Simulation summary

[HSE06] Hf-Rh-Al compound Hf3Rh2Al3 (P-62m), In-on-Al substitution, substitution level 1/9 (remark: doubtful: it includes the strain energy of another functional's geometry): substitution energy = 0.20 eV
[PBEsol] CrSbSe (P213): E_f = -0.17 eV per atom
[PET-MAD-S 1.6 (machine-learned potential)] Sc-Cu-Ag compound ScCu3Ag2 (R3m): mean atomic volume = 15.1 Å³ per atom
[PBEsol] Lu4PdAuCu2 (Pm): mean atomic volume = 20.3 Å³ per atom
[HSE06] WRuCu2Al6 (Amm2), neutral W-on-Cu antisite (14-fold site), 30-atom cell, from the pure elements (remark: doubtful: it includes the strain energy of another functional's geometry): defect formation enthalpy ΔHf = 0.34 eV
[HSE06] alpha-quartz SiO2, Re-on-Si substitution, substitution level 1/9: calculated largest Eg near the Fermi energy = 2.696 eV, calculated electronic gap between occupied and empty levels = 2.696 eV, total magnetization of the cell = 1 μ_B [experiment: undoped SiO2 (quartz, P3121): band gap 9.0 eV (approximate)]
[PBEsol] Co-Ag-Cu compound Co3Ag2Cu3 (P3m1): near-Fermi-level density of states (DOS, window half-width ≈ 0.4 eV) = 0.712 states/eV per atom, degree of spin polarisation around EF = -53.40 %, largest atomic spin magnetic moment = 1.639 μ_B
[r2SCAN] scandium gold germanide (Sc4Au3Ge) (R-3m), (10-10) face, slab thickness = 6.8 Å: average nearest-neighbour interatomic distance = 2.755 angstrom, separation of the film's two opposite outermost atomic planes = 5.511 angstrom, minimum nearest-neighbour distance = 2.693 angstrom
[r2SCAN] Ti2TaNi2Al5 (P4/mbm), (101) surface, 5.3 Å film: work function φ = 4.30 eV
[PBEsol] Ni-Zn-Ga compound Ni6ZnGa8 (R-3): near-Fermi-level density of states (DOS, window half-width ≈ 0.4 eV) = 0.332 states/eV per atom, G_Hill = 69.08 GPa, isotropic Young's modulus in the Voigt–Reuss–Hill (VRH) scheme = 178.5 GPa, elastic stiffness c11 = 225.8 GPa, elastic stiffness c12 = 105.1 GPa, elastic stiffness c13 = 80.16 GPa
[LDA+SOC] 1T-PdSe2, 2D slab, N = 4 layers: near-Fermi-level density of states (DOS, window half-width ≈ 0.2 eV) = 0.417 states/eV per atom
[HSE06] Ru-Rh-Al compound Ru3RhAl4 (P4/mmm), (110) face, slab thickness = 8.4 Å: work function φ = 4.80 eV
[PBEsol] cobalt silicide (CoSi4) (I4/mmm), Ni-on-Co substitution, substitution level 1/5: near-Fermi-level density of states (DOS, window half-width ≈ 0.4 eV) = 0.307 states/eV per atom
[MACE-MPA-0 (machine-learned potential)] Mn-Fe compound Mn2Fe (C2/c): E_f = -0.03 eV per atom
[r²SCAN+rVV10] molybdenum manganese gallium carbide (MoMnGaC) (P-3m1), (11-20) face, slab thickness = 4.4 Å: magnetic moment = 0.71 μ_B/atom
[PBEsol] Hf3ZrN2 (P-3m1), F substituting for N (next to 6 Hf), 1 in 12: substitution energy = 0.78 eV
[MACE-MPA-0 (machine-learned potential)] Ta-Mo compound Ta3Mo5 (P4/mmm), neutral Mo vacancy (next to 2 Mo and 6 Ta), 32-atom host supercell, Ta-rich regime: defect formation enthalpy ΔHf = 2.88 eV
[MACE-MPA-0 (machine-learned potential)] Ag3SbO4 (P-43n): B0 = 72 GPa
[HSE06] magnesium zinc cobalt sulfide (MgZnCo4S8) (F-43m), neutral S vacancy (next to 3 Co and 1 Mg), cell size N_atoms = 28: calculated largest Eg near the Fermi energy = 1.094 eV, calculated electronic gap between occupied and empty levels = 1.094 eV
[LDA] magnesium silver chloride (MgAgCl3) (P-31m), (10-10) face, slab thickness = 5.7 Å: conduction band minimum below the vacuum level = 4.08 eV
[PBEsol] AlCr2B2 MAB phase (100) surface, slab thickness = 8.7 Å: magnetic moment = 0.26 μ_B/atom
[r2SCAN] Ta3NbP4 (Imm2), (100) surface, 4.9 Å film: surface energy γ = 2.46 J/m2
[rVV10] CuI (P-3m1): hole effective mass mh* harmonically averaged over directions = 0.614 m0 [experiment: CuI (F-43m): hole mass 1.4 m_e (from emission band temperature shift, exciton-electron collision emission)]
[MS-PBEl] TaMoSSe3 (P3m1), P substituting for S (next to 3 Mo), 1 in 6: near-Fermi-level density of states (DOS, window half-width ≈ 0.4 eV) = 0.434 states/eV per atom